DFT results

interstitial O in a stack of amorphous Al2O3 between Ru(0001) electrodes (3.5 Å inside the electrode from interface 1, 10.5×10¹³ per cm²) was studied in r2SCAN (remark: one site in one model), where its d(O–Ru), shortest bond of the O atom equals 1.9 angstrom and its Bader charge of the O atom equals -0.98 e.